Compound & Space group & Functional & Result \\
\hline
monoclinic ordered Hg0.2Zn0.8S0.2Te0.3Se0.5 & C2, no. 5 & PBEsol & m_e* 0.06 m0 \\
orthorhombic GaAl2PSb2 & Imm2, no. 44 & DSH & calculated E_g 1.2 eV \\